DFT results

formula  symmetry  theory  remark  ΔHf [eV atom⁻¹]  experimental value
Cs2SiF6  Fm-3m  DFT (LDA)  doubtful: it includes the strain energy of another functional's geometry  -3.46  formation enthalpy = -2801 kJ/mol, or -3.226 eV/atom (298 K)
Ag2AlGaGeO6  C2  DFT-r2SCAN  -  -1.79  -
Sn2GeSSe5  P3m1  mBEEF  doubtful: it includes the strain energy of another functional's geometry  -0.20  -
Hf3Pb  Pm-3m  PET-OMat-S (machine-learned potential)  -  0.00  -
ZrCoNi6  P4/mmm  DFT-PBEsol  -  -0.16  -
BaLi4Sb2  R-3m  DFT (LDA)  doubtful: it includes the strain energy of another functional's geometry  -0.85  -
C3I3N3  R-3c  SevenNet-0+D3(BJ) (machine-learned potential)  -  0.12  ICN (R3m): formation enthalpy = 38.3 kcal/mol (298 K)
MgPSe3  R-3  r²SCAN+D3(BJ)  -  -0.74  -